Formula, Symmetry, Case, Theory, Result, experiment
rhombohedral ordered AlP0.6As0.4, No. 160, "(11-20) face, thickness t = 7.9 Å", HSEsol, theoretical smallest direct gap 2.137 eV, -
β-Si3N4, -, "(0001) face, thickness t = 4.4 Å", HSE06@PBE, electron affinity 4.07 eV, Si3N4 (amorphous): electron affinity = 2.1 eV